Simulation summary

## Br₂Cl₄Cu in C2/m, monoclinic
GGA-PBE results
theoretical Eg: 0.60 eV

## CrHf₂O₅ in C2/m, monoclinic
GGA-PBE results
largest local moment: 2.92 μ_B
saturation magnetisation μ_0M_s: 0.00 T
energy by which FM order is favored over the best competing order: -13 meV per magnetic atom

## Na4TlBr5 in I4/m
r2SCAN+rVV10 results
magnetic moment per atom: 0.00 μB per atom

## IOsTh in P3̄m1, trigonal
r2SCAN+rVV10 results
remark: the magnetic order is undecided
magnetic moment per atom: 0.06 μB per atom